DD-PBE0 on HSE06 geometries run on diamond cubic silicon, Pt substitutional, charge -1, spin 1/2, about C1 symmetry, nucleus: Pt with 4 Si at 2.31 to 2.34 Å, part of the defect and with the most spin (remark: transition-metal guests' couplings missed their lab check; not the lowest state that a search found; the ground state is unsure; much of the isotropic part may be the PAW potential's error; the orbital term is left out, and may be large) finished: isotropic ¹⁹⁵Pt hyperfine coupling constant A_iso = -216 MHz
HSE06-D3(BJ)//r²SCAN+rVV10 run on hydroxylated monoclinic HfO2(001), with 7.6 bridging OH per nm², reaction O-H* + AlMe3 → O-AlMe2* + CH4 (first ligand exchange), cell area 1.06 nm² (remark: r2SCAN+rVV10 missed its lab check on barriers) finished: Ea (from the adsorbed state) = 0.54 eV, transition-state energy relative to the separated reactants = -1.36 eV, E(TS) − E(adsorbed products) = 1.36 eV
PBEsol on rescaled r²SCAN geometries run on TaAs in I41md, free-standing 1.17 nm thick (001) film, 8 atomic layers, unlike faces with the top one Ta-terminated, 300 K, current along the more conductive in-plane <100> axis (remark: not checked against measurements; a lower magnetic state may have been missed) finished: ballistic Landauer conductance per width = 6.86 G₀/nm, ballistic conductance per unit area = 0.456 ×10¹⁵ S/m², ratio of ballistic conductance per cross-sectional area to that of the bulk = 11.3, conductivity relative to bulk at the same constant relaxation time = 6.98, percentage of ballistic conductance carried by majority-spin electrons = 56 %
PBE0-D3(BJ) on r²SCAN+rVV10 geometries run on amorphous-phase Al2O3, reaction Al-O + H2 → Al-H + H-O of one molecule with one Al-O bond, one representative bond, d(Al–O) = 1.79 Å, forming ∠Al–O–Al = 121° and 129°, attacked Al bound to 5 O, leaving O to 3 Al (remark: barely checked against measurements; a learned potential made the glass; probably about 0.2 eV too low, to judge by coupled cluster on molecules; the search is unsure in glasses with a metal; includes the molecule's move from another atom, where it may react more easily; the attacked bond doesn't fully break; a higher saddle may lie on the way) finished: barrier height from the molecule's lowest-energy configuration adjacent to the bond = 1.53 eV